DFT results

Within HISS, O vacancy near the amorphous SiO2/amorphous InGaZnO4 interface (3.3 Å deep in the a-InGaZnO4 layer measured from interface 1, bonded to 1 Ga, 1 In and 2 Zn) (remark: one site in one model; one charge is only metastable; the glass itself may hold the carrier; includes a wider rearrangement of the stack; not converged with the cell's size; a lower structure may be missing; the same calculation in HSE06 missed its lab check) is found to have a transition level above valence band of amorphous InGaZnO4 (+2/+1) of 3.78 eV.